Calculations on the reaction HfI4 → HfI3* + I* at a full inhibitor layer of 3-hexyne (bound by hexyne → C6H9* + ½ H2; 2.7 per nm²) on clean Cu(111) surface (1.48 nm² slab cell, gas phase at 10 Pa) with transition-state theory on rev-vdW-DF2//r2SCAN+rVV10 (remark: not checked against measurements; the inhibitors move aside, over an unknown barrier; the product can fall back, so it assumes a further step that takes 1 s; with estimated vibrations) yield a log10(net TOF / s⁻¹) at 150 °C, without competing reactions of -4.0, a log10(net TOF / s⁻¹) at 250 °C, without competing reactions of -5.8 and a log10(net TOF / s⁻¹) at 350 °C, without competing reactions of -7.0.
With transition-state theory on rev-vdW-DF2//r2SCAN+rVV10, we obtain for the reaction aniline → NHPh* + H* (by N-H scission, opening one of the surface's Si-N bonds) on amorphous Si3N4 with 4.3 × 10¹⁴ F/cm² and 4.3 × 10¹⁴ NH/cm² (1.16 nm² slab cell, gas phase at 10 Pa) (remark: this method missed its lab check on sticking probabilities; its edge-sharing tetrahedra may be unusually reactive; one patch of a glass that a learned potential made; the product can fall back, so it assumes a further step that takes 1 s; the slab has a lower form) a log10(net TOF / s⁻¹) at 150 °C, without competing reactions of -5.1, a log10(net TOF / s⁻¹) at 250 °C, without competing reactions of -4.6, a log10(net TOF / s⁻¹) at 350 °C, without competing reactions of -5.7 and a log10(net TOF / s⁻¹) at 450 °C, without competing reactions of -6.8.
With transition-state theory on ωB97M-V//r2SCAN+rVV10, we obtain for the reaction O-H* + Ru(EtCp)2 → O-Ru(EtCp)* + EtCpH (Ru(EtCp)2 = bis(ethylcyclopentadienyl)ruthenium) at a full inhibitor layer of (dimethylamino)trimethylsilane (bound by SiMe3(NMe2) + H* → SiC3H9* + C2H7N; 2.8 per nm²) on amorphous SiO2 with 4.1 OH per 100 Å² of surface (1.45 nm² slab cell, gas phase at 10 Pa) (remark: not checked against measurements; a higher saddle may lie on the way; an unconfirmed saddle; one patch of a glass that a learned potential made; the slab has a lower form; with estimated vibrations) a log10(net TOF / s⁻¹) at 150 °C, without competing reactions of -45.9, a log10(net TOF / s⁻¹) at 250 °C, without competing reactions of -37.8 and a log10(net TOF / s⁻¹) at 350 °C, without competing reactions of -32.2.
Calculations on the reaction [C5H7O2]* + Ru(tmm)(CO)3 → [C5H7O2]Ru(tmm)(CO)2* + CO (Ru(tmm)(CO)3 = tricarbonyl(trimethylenemethane)ruthenium) at a full inhibitor layer of acetylacetone (enol) (bound by Hacac + OH* → C5H7O2* + H2O; 3.6 per nm²), less one molecule per cell, on amorphous Al2O3 with 7.2 OH per 100 Å² of surface (1.11 nm² slab cell, gas phase at 10 Pa) with transition-state theory on HSE06-D3(BJ)//r2SCAN+rVV10 (remark: not checked against measurements; an unconfirmed saddle; one patch of a glass that a learned potential made; the slab has a lower form; with estimated vibrations) yield a log10(net TOF / s⁻¹) at 150 °C, without competing reactions of -19.3, a log10(net TOF / s⁻¹) at 250 °C, without competing reactions of -15.9 and a log10(net TOF / s⁻¹) at 350 °C, without competing reactions of -13.6.
Calculations on the reaction Ru(tmm)(CO)3 → Ru(tmm)(CO)2* + CO* (Ru(tmm)(CO)3 = tricarbonyl(trimethylenemethane)ruthenium) at a full inhibitor layer of acetic acid (bound by AcOH → C2H3O2* + ½ H2; 7.6 per nm²), less one molecule per cell, on clean Ru(0001) surface (1.57 nm² slab cell, gas phase at 10 Pa) with transition-state theory on r2SCAN+rVV10 (remark: not checked against measurements; from a constrained structure, not a true saddle; the final products' energy is unknown; the inhibitors move aside, over an unknown barrier; with estimated vibrations) yield a log10(net TOF / s⁻¹) at 150 °C, without competing reactions of -27.3, a log10(net TOF / s⁻¹) at 250 °C, without competing reactions of -22.3 and a log10(net TOF / s⁻¹) at 350 °C, without competing reactions of -18.9.
Calculations on the reaction Hf(NEtMe)4 → Hf(NEtMe)3* + NEtMe* (with further changes of bonds; Hf(NEtMe)4 = tetrakis(ethylmethylamido)hafnium) on monoclinic ZrO2(-111), hydroxylated (4.5 bridging OH per nm²) (1.33 nm² slab cell, gas phase at 10 Pa) with transition-state theory on ωB97M-V//r2SCAN+rVV10 (remark: r2SCAN+rVV10 missed its lab check on sticking probabilities; a higher saddle may lie on the way; an upper limit; includes a rearrangement of the surface; no saddle was found; other bonds change too) yield a log10(net TOF / s⁻¹) at 150 °C, without competing reactions of 4.1, a log10(net TOF / s⁻¹) at 250 °C, without competing reactions of 4.1, a log10(net TOF / s⁻¹) at 350 °C, without competing reactions of 4.0 and a log10(net TOF / s⁻¹) at 450 °C, without competing reactions of 4.0.
With transition-state theory on optB88-vdW//r2SCAN+rVV10, we obtain for the reaction [O]* + Mo(CO)6 → [O]Mo(CO)5* + CO at a full inhibitor layer of butanoic acid (bound by nPrCOOH → C4H7O* + O* + ½ H2; 3.9 per nm²), less one molecule per cell, on clean Mo(110) surface (1.54 nm² slab cell, gas phase at 10 Pa) (remark: not checked against measurements; from a constrained structure, not a true saddle; other bonds change too; with estimated vibrations) a log10(net TOF / s⁻¹) at 150 °C, without competing reactions of -4.7, a log10(net TOF / s⁻¹) at 250 °C, without competing reactions of -4.5 and a log10(net TOF / s⁻¹) at 350 °C, without competing reactions of -4.4.
With transition-state theory on r2SCAN+rVV10, we obtain for the reaction HfCp(OMe)3 → C8H13HfO3* + H* (by C-H scission; HfCp(OMe)3 = (cyclopentadienyl)trimethoxohafnium) at a full inhibitor layer of aniline (bound by aniline → C6H6N* + ½ H2; 2.0 per nm²), less one molecule per cell, on clean W(110) surface (1.48 nm² slab cell, gas phase at 10 Pa) (remark: not checked against measurements; with estimated vibrations) a log10(net TOF / s⁻¹) at 150 °C, without competing reactions of 4.1, a log10(net TOF / s⁻¹) at 250 °C, without competing reactions of 4.1 and a log10(net TOF / s⁻¹) at 350 °C, without competing reactions of 4.1.
With transition-state theory on r2SCAN+rVV10, we obtain for the reaction C4H12NOSi* + H* → C4H13NOSi at a full inhibitor layer of bis(dimethylamino)dimethylsilane (bound by SiMe2(NMe2)2 + H* → SiC4H12N* + C2H7N; 2.0 per nm²) on amorphous TiO2 with 4.1 OH per 100 Å² of surface (simulation cell cross-section 1.46 nm²) (remark: this method missed its lab check on layers' densities and losses; a higher saddle may lie on the way; one patch of a glass that a learned potential made; the loss may only thin the layer) a log10(net TOF / s⁻¹) at 150 °C, without competing reactions of 2.2, a log10(net TOF / s⁻¹) at 250 °C, without competing reactions of 4.5, a log10(net TOF / s⁻¹) at 350 °C, without competing reactions of 5.7 and a log10(net TOF / s⁻¹) at 450 °C, without competing reactions of 6.6.
Calculations on the reaction [C4H9S]* + Mo(NMe2)4 → NMe2* + [C4H9S]Mo(NMe2)3 (Mo(NMe2)4 = tetrakis(dimethylamido)molybdenum) at a full inhibitor layer of butanethiol (bound by BuSH → C4H9S* + ½ H2; 5.6 per nm²) on bare TiN(100) surface (1.78 nm² slab cell, gas phase at 10 Pa) with transition-state theory on optB88-vdW//r2SCAN+rVV10 (remark: not checked against measurements; from a constrained structure, not a true saddle; its electronic state is in doubt; the final products' energy is unknown; the reference layer relaxed to a lower form; with estimated vibrations) yield a log10(net TOF / s⁻¹) at 150 °C, without competing reactions of -86.8, a log10(net TOF / s⁻¹) at 250 °C, without competing reactions of -71.5 and a log10(net TOF / s⁻¹) at 350 °C, without competing reactions of -61.1.
Calculations on the reaction O-H* + Hf(NO3)4 → O-Hf(NO3)3* + HNO3 on native oxide of molybdenum, modeled as amorphous MoO3 with 4.1 OH per nm² (1.46 nm² slab cell, gas phase at 10 Pa) with transition-state theory on rev-vdW-DF2//r2SCAN+rVV10 (remark: this method missed its lab check on sticking probabilities; a structure isn't fully relaxed; one patch of a glass that a learned potential made) yield a log10(net TOF / s⁻¹) at 150 °C, without competing reactions of 4.0, a log10(net TOF / s⁻¹) at 250 °C, without competing reactions of 3.5, a log10(net TOF / s⁻¹) at 350 °C, without competing reactions of 2.8 and a log10(net TOF / s⁻¹) at 450 °C, without competing reactions of 2.2.
Calculations on the reaction O-H* + Hf(MeCp)2Me(OMe) → O-Hf(MeCp)2Me* + MeOH (Hf(MeCp)2Me(OMe) = methoxo(methyl)bis(methylcyclopentadienyl)hafnium) at a full inhibitor layer of aniline (bound by aniline + OH* → C6H6N* + H2O; 4.2 per nm²), less one molecule per cell, on amorphous HfO2 with 6.7 OH per 100 Å² of surface (1.19 nm² slab cell, gas phase at 10 Pa) with transition-state theory on HSE06-D3(BJ)//r2SCAN+rVV10 (remark: not checked against measurements; a surface atom is drawn up, over an unknown barrier; an unconfirmed saddle; one patch of a glass that a learned potential made; with estimated vibrations) yield a log10(net TOF / s⁻¹) at 150 °C, without competing reactions of -20.6, a log10(net TOF / s⁻¹) at 250 °C, without competing reactions of -17.5 and a log10(net TOF / s⁻¹) at 350 °C, without competing reactions of -15.3.